Simulation summary

HSE06 ΔSCF on r2SCAN geometries run on a-InGaZnO4 cooled at a rate of 3 × 10¹² K/s, sample 4, generated by quenching, no defect introduced (remark: such values missed their lab check; a learned potential made the glass) finished: Δ(ΔBE) vs. crystalline In2O3 (mean O 1s BE minus mean In 3d BE) = 0.18 eV, change in mean [BE(O 1s) − BE(Ga 2p)] vs. crystalline β-Ga2O3 = -0.20 eV, Δ(ΔBE) vs. crystalline ZnO (mean O 1s BE minus mean Zn 2p BE) = -0.34 eV